Simulation summary

lanthanum orthophosphate (LaPO4) [P2_1/c] / r2SCAN + SOC / spin splitting of the valence band: 0.00 meV / linear-in-k valence-band spin-splitting parameter: 0.00 eV Å / conduction-band spin splitting: 0.00 meV / spin-splitting parameter α of the conduction band: 0.00 eV Å
TiCrC2 [P6_3/mmc] / r²SCAN / titanium 3d occupation number per atom: 2.8 / centroid of the occupied Ti 3d PDOS (E_F = 0): -3.92 eV / chromium 3d occupation number per atom: 5.0 / centroid of the occupied Cr 3d PDOS (E_F = 0): -3.13 eV / carbon 2p occupation number per atom: 3.2 / centroid of the occupied C 2p PDOS (E_F = 0): -4.19 eV
IrCu2Zn5 [I4/mmm] / r²SCAN / unscreened plasma frequency: 6.57 eV / root-mean-square Fermi velocity: 9.27 ×10⁵ m/s / electrical resistivity times electron MFP: 10.9 ×10⁻¹⁶ Ω m² / minimum unscreened plasma frequency: 5.10 eV / maximum plasma energy ħω_p: 7.19 eV / product of bulk resistivity and mean free path (ρ_0λ) along the optimal axis: 9.14 ×10⁻¹⁶ Ω m²
Sn4SI6 [C2/m] / r2SCAN+rVV10 shifted to the HSE06 gap / calculated optical absorption onset relative to E_g: 0.68 eV / E_onset (direct absorption, α = 10/μm): 2.74 eV / α_direct at λ = 589 nm: 0.085 per μm / theoretical maximum power conversion efficiency of a 0.5 μm thick solar cell from direct absorption: 11.0 %
C17H14S [P-1] / r2SCAN+rVV10 / average volume per atom: 9.3 Å^3/atom
Y2Ru3Si [P63/mmc] / r²SCAN / unscreened plasma frequency: 3.10 eV / root-mean-square Fermi velocity: 3.26 ×10⁵ m/s / electrical resistivity times electron MFP: 17.7 ×10⁻¹⁶ Ω m² / minimum unscreened plasma frequency: 3.09 eV / maximum plasma energy ħω_p: 3.13 eV / product of bulk resistivity and mean free path (ρ_0λ) along the optimal axis: 16.8 ×10⁻¹⁶ Ω m²
In2Nb3S6 [R32] / r2SCAN+rVV10 / dip position in the reflection spectrum: 600 nm / reflectance at the dip minimum: 33 %
Tl2SrO4 [Pnma] / r²SCAN / principal component of the electric field gradient at the strontium site: 1.92 ×10²¹ V/m² / asymmetry parameter of the electric field gradient at Sr: 0.07 / magnitude of the Sr quadrupole coupling constant: 14.2 MHz / Sr NQR frequency ν_NQR (highest line): 2.36 MHz
SrMg4Ir2 [P4_2/mnm] / r²SCAN / interband ε_2 at 0.5 eV: 40 / interband ε_2 at 0.75 eV: 27 / interband ε_2 at 1 eV: 25 / interband ε_2 at 1.25 eV: 30 / interband ε_2 at 1.5 eV: 29 / interband ε_2 at 2 eV: 18
Ca5In2N4 [Cmce] / HSE / calculated band gap E_g: 0.00 eV
La4N2S [C2/m] / r²SCAN / CIELAB lightness: 55 / a* value: 12 / CIELAB b*: 6 / metric chroma C*_ab: 14
La5Si2As2 [Cmce] / r2SCAN+rVV10 (remark: metallic, and in good metals electrons carry most of the heat) / K/G: 2.28 / longitudinal sound velocity: 4.18 km/s / v_t: 2.20 km/s / mean acoustic wave velocity: 2.46 km/s / Debye temperature: 242 K / minimum lattice thermal conductivity: 0.52 W/(m K)
Y3Mg4S8 [C2/m] / r²SCAN / daylight transmittance of a 10 nm film: 92 % / hyperbolic bandwidth: 0.48 eV / avg. Im ε_inter for λ from 800 to 2500 nm: 0.31
KEu(SO4)F [P-1] / r²SCAN / m*_DOS (electrons): 0.35 m₀ / N_C (300 K): 5.2e+18 cm^-3 / energy of the next same-spin conduction band above the lowest conduction band: 1.14 eV / energy offset to the CBM of the other spin channel: 0.21 eV / m_dh*: 32 m₀ / effective density of states for holes at T = 300 K: 4.5e+21 cm^-3
BaNiUS3 [Cmcm] / r²SCAN / effective density of states for holes at T = 300 K: 5e+19 cm^-3 / separation of the two highest valence bands in the VBM spin channel: 0.12 eV / magnitude of the VBM offset between spin channels: 0.46 eV
CsCuBr3 [C2221] / r2SCAN+rVV10 / formation energy per atom: -1.11 eV per atom